LAK on r2SCAN geometries predicts that an O atom (neighbours Ga at 1.82 Å (which has 3 O), Ga at 1.82 Å (5 O), In at 2.54 Å (6 O); 2.67 Å from the defect) at an O vacancy holding one H (charge -1; as H on metal; the missing O was bonded to 1 In and 2 Ga; nearest metals Ga at 1.7 Å, Ga at 1.8 Å, In at 2.5 Å, Ga at 3.4 Å and Zn at 3.4 Å) in amorphous InGaZnO4 generated with a cooling rate of 270 K/ps (remark: such values missed their lab check; a learned potential made the glass; metals trap two of the electrons, and in HSE06 such forms are almost never as stable as charge +1; includes a lasting rearrangement of the glass; the sign means little, as η is near 1) has a ¹⁷O QCC (C_Q) of 3.74 MHz and an EFG asymmetry parameter η of 0.97.